DFT results

band alignment (HSE06, as a correction to r2SCAN+rVV10) run on orthorhombic Te₂SeO₇ in Pmn2₁, (010) slab finished: min(CBO, VBO) with respect to rutile TiO₂ (HSE06) = 0.58 eV, HSE06 valence band offset Ev(rutile TiO₂) − Ev(material) = 0.64 eV, HSE06 electron injection barrier from rutile TiO₂ at the most stable facet = 0.58 eV
band alignment (HSE06, as a correction to r2SCAN+rVV10) run on monoclinic Zn₂TeO₅ in C2/c, (100) slab finished: min(CBO, VBO) with respect to rutile TiO₂ (HSE06) = -0.19 eV, HSE06 valence band offset Ev(rutile TiO₂) − Ev(material) = 0.18 eV, HSE06 electron injection barrier from rutile TiO₂ at the most stable facet = -0.19 eV
band alignment (HSE06, as a correction to r2SCAN+rVV10) run on trigonal Bi₂SrO₆ in P3̄1m, (0001) slab (remark: about 1.1 eV more on a face of like energy) finished: min(CBO, VBO) with respect to rutile TiO₂ (HSE06) = -1.75 eV
band alignment (HSE06, as a correction to r2SCAN+rVV10) run on Zn4Te3Se in P-43m, (110) surface finished: min(CBO, VBO) with respect to rutile TiO₂ (HSE06) = -2.61 eV, HSE06 valence band offset Ev(rutile TiO₂) − Ev(material) = -2.61 eV, HSE06 electron injection barrier from rutile TiO₂ at the most stable facet = 1.37 eV
band alignment (HSE06, as a correction to r2SCAN+rVV10) run on wakefieldite-(Nd) (neodymium vanadate), (100) slab (remark: 4f levels left out) finished: min(CBO, VBO) with respect to rutile TiO₂ (HSE06) = 0.20 eV, HSE06 valence band offset Ev(rutile TiO₂) − Ev(material) = 0.20 eV, HSE06 electron injection barrier from rutile TiO₂ at the most stable facet = 0.94 eV